Simulation summary

Calculations on GdRhSi (space group #187) with PBE yield a V/N of 19.8 Å3/atom.

Calculations on LaYPdTe2S (space group Cmcm) with HSE06 yield a calculated minimum direct energy gap of 1.13 eV.

Calculations on LiCuMgS2 (space group #156) with r2SCANh yield a calculated band gap E_g of 2.74 eV.

Calculations on NaGa4Br5 (space group Cmcm) with r2SCAN+rVV10 yield a formation energy per atom of -0.75 eV per atom.